When Al6As5Sb (P3m1, No. 156) is calculated with r2SCAN0, the calculated largest Eg near the Fermi energy is 2.151 eV and the calculated electronic gap between occupied and empty levels is 2.151 eV.